DFT results

crystal; space group; system; theory; remark; result
InAsS4; P2/m; sheet, 2 layers; PBE+D3(BJ); doubtful; electronic DOS in a window of about ±0.2 eV centered on the Fermi energy 0.252 states/eV per atom
orthorhombic Sr2CuO3 (100) surface; Immm, no. 71; 5.3 Å slab; BLYP; -; electronic DOS in a window of about ±0.2 eV centered on the Fermi energy 0.277 states/eV per atom
rhombohedral GeSb2Te4; R-3m, no. 166; -; DFT-r2SCAN; doubtful; electronic DOS in a window of about ±0.2 eV centered on the Fermi energy 0.314 states/eV per atom
tetragonal Ni2TlSe2 (101) surface; I4/mmm, no. 139; 3.7 Å slab; DFT-r2SCAN; -; electronic DOS in a window of about ±0.2 eV centered on the Fermi energy 0.702 states/eV per atom
Ag (111) surface; -; 7.2 Å slab; DFT-PBE; doubtful; electronic DOS in a window of about ±0.2 eV centered on the Fermi energy 0.309 states/eV per atom
orthorhombic NbPt2 (001) surface; Immm, no. 71; 16.9 Å slab; DFT-PBE; -; electronic DOS in a window of about ±0.2 eV centered on the Fermi energy 0.770 states/eV per atom
FeSi-type ReSi (001) surface; -; 9.5 Å slab; DFT-PBE; -; electronic DOS in a window of about ±0.2 eV centered on the Fermi energy 0.582 states/eV per atom
tetragonal LuZrSb (100) surface; I4/mmm, no. 139; 4.3 Å slab; DFT-r2SCAN; -; electronic DOS in a window of about ±0.2 eV centered on the Fermi energy 1.444 states/eV per atom
HfTiN2; P4/nmm; (100) surface, 6.3 Å film; rev-vdW-DF2; -; electronic DOS in a window of about ±0.2 eV centered on the Fermi energy 0.549 states/eV per atom
CuO; P42/mmc; (101) surface, 7.6 Å film; DFT-PBEsol; -; electronic DOS in a window of about ±0.2 eV centered on the Fermi energy 0.690 states/eV per atom
rhombohedral Sb; R-3m; (0001) surface, 7.4 Å film; DFT-PBE; doubtful: the k-mesh, or the interpolation on it, may be too coarse; electronic DOS in a window of about ±0.2 eV centered on the Fermi energy 0.093 states/eV per atom
inverse Heusler Mn2CoSi; -; -; DFT (LDA); doubtful; "electronic DOS in a window of about ±0.2 eV centered on the Fermi energy 0.740 states/eV per atom; average vF 1.412 10⁵ m/s; near-EF spin polarization 97.66 %; maximum site-projected spin moment 2.908 μB"
face-centered cubic Co (001) surface; -; 19.4 Å slab; DFT-PBEsol; -; "electronic DOS in a window of about ±0.2 eV centered on the Fermi energy 1.183 states/eV per atom; near-EF spin polarization -74.70 %; maximum site-projected spin moment 1.858 μB"
LaFe2AsN; Cmcm; (100) surface, 5.8 Å film; BLYP; doubtful; electronic DOS in a window of about ±0.2 eV centered on the Fermi energy 0.978 states/eV per atom
hexagonal TiAs (11-20) surface; P6_3/mmc, no. 194; 3.6 Å slab; DFT-PBE; -; electronic DOS in a window of about ±0.2 eV centered on the Fermi energy 0.745 states/eV per atom
hcp Li; P63/mmc; (0001) surface, 10.2 Å film; RPBE; -; electronic DOS in a window of about ±0.2 eV centered on the Fermi energy 0.512 states/eV per atom